DFT results

According to r2SCAN, Hf₅Si₃N [P6₃/mcm] has a calculated band gap of 0.0 eV.
According to r²SCANh, GaAu₇Sr₂₀O₃₂ [I4̄2m] has an average volume per atom of 15 Å³/atom.
At the the study of a defect (r²SCAN+rVV10, against HSE06's band edges, with one trapped carrier's self-interaction removed) level, Bi_Cd in ZnCd₂Te₃ [Cc] shows a defect formation energy for a midgap Fermi level, minimized over the allowed atomic chemical potentials of 1.09 eV and an E_form (lowest-energy defect site, midgap E_F, growth conditions favouring the defect) of 1.09 eV.
At the HSE06+D3 level, Cd3BeSe4 [I-42m] shows a calculated band gap of 2.2 eV.
According to PBEsol, chalcopyrite copper gallium telluride has a ρ of 6.03 g/cm³ and an E_compound − E_competing phases of -29 meV/atom. Experimentally, it has a density of 5.99 g/cm³ (chalcopyrite).
At the HSE06 level, NiK₂As₂ [Cmcm] shows a calculated E_g (direct) of 1.40 eV and a calculated band gap including spin-orbit coupling of 1.40 eV.
At the HSE06 level, Cu₃DyS₃ [R3̄] (remark: 4f levels left out) shows a calculated E_g (direct) of 2.50 eV and a calculated band gap including spin-orbit coupling of 2.18 eV. Measurements on Cu3DyS3 (trigonal, P-3) find a band gap of 1.6 eV (conductivity).
According to r²SCAN+rVV10, harmonic, Bi₂ZnCa [P4/nmm] has a min. optical phonon freq. at Γ (DFT-r2SCAN, neg. if imag.) of 35 1/cm, a r2SCAN frequency of the highest-lying Γ phonon before the LO-TO correction of 172 1/cm, a lowest phonon frequency at cell-doubling wave vectors from r2SCAN (negative values denote imaginary modes) of 16 1/cm, a frequency of the leading phonon instability in r²SCAN (negative, 0 if no mode is unstable) of 0 1/cm, an ω_max (r2SCAN) of 172 1/cm and a centre of gravity of the r²SCAN vibrational density of states of 94 1/cm.
At the r2SCAN level, GaZn₃Sr₄ [Pmm2] shows a net magnetic moment μ of 0.1 μB/atom.
According to r²SCANh, MoSn₁₁Sr₄O₁₆ [P1] has an average volume per atom of 19 Å³/atom.
At the HSE06 level, PbGeTeO₆ [P312] shows a calculated band gap of 3.5 eV.
At the r²SCAN+D4 level, ZrOTe [P4/nmm] shows a modulus of rigidity (G) of 34 GPa and a Young's modulus of 83 GPa.